DFT results

| Formula | System | Functional | Smallest interatomic distance between non-bonded adsorbate Cl and surface Ru atoms [Å] | Largest change in tungsten-chlorine bond length on adsorption [Å] | Largest change in tungsten-oxygen bond length on adsorption [Å] |
|---|---|---|---|---|---|
| WOCl₄ on the Ru(0001) surface covered by one monolayer of H occupying fcc threefold hollows | coverage 0.99 per nm², intact | r²SCAN+rVV10 | 3.73 | 0.016 | -0.002 |